First-principles data

1. Fe5Al6 (I4/mmm): r2SCAN meta-GGA E_f -0.20 eV/atom
2. monoclinic Cu6Zn3Sn3Se4S8 (Cm, no. 8): r2SCAN meta-GGA ρ 5.00 g/cc, energy above the convex hull of competing phases 18 meV/atom, E_coh 3.50 eV/atom